Calculated properties

Q: What does r²SCAN+U give for triclinic K5Np2F12 (#2)?
A: The ⟨V_Bader⟩(K) is 19.7 Å^3, the ⟨V_Bader⟩(Np) is 16.6 Å^3 and the ⟨V_Bader⟩(F) is 16.1 Å^3.

Task: estimate the DFT-r2SCAN result for rhombohedral BaPtF (#166).
Answer: CBM effective mass 0.38 mₑ